| crystal | space group | case | theory | result |
|---|---|---|---|---|
| wurtzite AlN | P6₃mc, no. 186 | yttrium–nitrogen defect pair (Y_{Al}–Nᵢ), charge +1, spin 1, about C1 symmetry, nucleus: Al with 4 N at 1.84 to 1.88 Å, 2.75 Å from the atom with the most spin | PBEsol on HSE06 geometries | ²⁷Al quadrupolar coupling constant 12.4 MHz; spin density integrated over the atom's Voronoi cell 0.043 electrons |
| α-Al2O3 | R-3c | Mg on Al's site next to Mg on Al's site, charge 0, spin 1, about Ci symmetry, nucleus: Al with 6 O at 1.83 to 1.98 Å, 1.96 Å from the atom with the most spin, mean of 2 alike | HSE06 | ²⁷Al quadrupolar coupling constant 2.98 MHz; EFG asymmetry parameter η 0.66; spin density integrated over the atom's Voronoi cell -0.006 electrons; s-projected spin magnetization within the atom's PAW sphere -0.002 electrons; local p-channel spin population (PAW-sphere projection) -0.003 electrons; d contribution to the site's PAW-sphere spin magnetisation -0.002 electrons |